Calculated properties

crystal & symmetry & method & ΔE_f [eV per atom] \\
\hline
AlGe4 & Pmma & r2SCAN & 0.02 \\